Calculated properties

| compound | space group | case | functional | remark | result |
|---|---|---|---|---|---|
| monoclinic ZrO2 | P21/c | Al on Zr's site next to Ge on Zr's site | HSE | the host may rearrange around Al_Zr–Ge_Zr(+1) | total magnetic moment in charge state +1 2 Bohr magnetons |
| 2H-molybdenum disulfide | - | Nb-on-Mo substitution | HSE | - | total magnetic moment in charge state -1 0 Bohr magnetons |
| silicon-I | - | C–B complex (C$_{i}$–B$_{Si}$) | HSE | - | total magnetic moment in charge state +1 0 Bohr magnetons; total magnetic moment in charge state 0 1 Bohr magnetons; total magnetic moment in charge state -1 0 Bohr magnetons |
| low quartz (silica) | - | N–C complex (N$_{O}$–C$_{Si}$) | HSE | - | total magnetic moment in charge state 0 1 Bohr magnetons; total magnetic moment in charge state -1 0 Bohr magnetons |
| c-boron nitride | - | C-on-N substitution | HSE | - | total magnetic moment in charge state +1 0 Bohr magnetons; total magnetic moment in charge state 0 1 Bohr magnetons; total magnetic moment in charge state -1 0 Bohr magnetons |
| IGZO (InGaZnO$_{4}$) | P2/m, no. 10 | vacancy–Al complex (V$_{Zn}$–Al$_{Zn}$), ordered arrangement of the alloy atoms | HSE | - | total magnetic moment in charge state -1 0 Bohr magnetons |
| ZB gallium arsenide | - | Li–N complex (Li$_{i}$–N$_{As}$) | HSE | - | total magnetic moment in charge state +1 0 Bohr magnetons |
| alpha-Al2O3 | R-3c | interstitial O next to interstitial O | HSE | - | total magnetic moment in charge state +2 2 Bohr magnetons; total magnetic moment in charge state +1 1 Bohr magnetons; total magnetic moment in charge state 0 0 Bohr magnetons; total magnetic moment in charge state -2 0 Bohr magnetons |
| monoclinic HfO2 | P21/c | C on O's site next to Nb on Hf's site | HSE | C_O–Nb_Hf(+5) may not be converged | total magnetic moment in charge state +5 0 Bohr magnetons |
| rutile tin dioxide | - | N–In complex (N$_{O}$–In$_{Sn}$) | HSE | In_Sn–N_O(+4) may not be converged | total magnetic moment in charge state +4 0 Bohr magnetons |
| wurtzite aluminum nitride | P6$_{3}$mc, no. 186 | vacancy–B complex (V$_{Al}$–B$_{Al}$) | HSE | B_Al–v_Al(+3) can rearrange into a lower defect; the host may rearrange around B_Al–v_Al(+3); B_Al–v_Al can rearrange into a lower defect; another spin is within 0.1 eV | total magnetic moment in charge state +3 2 Bohr magnetons |
| wurtzite GaN | P63mc | Fe on Ga's site next to interstitial Ga | HSE | Fe_Ga–Ga_i(+1) has rearranged away from the named sites | total magnetic moment in charge state +1 3 Bohr magnetons |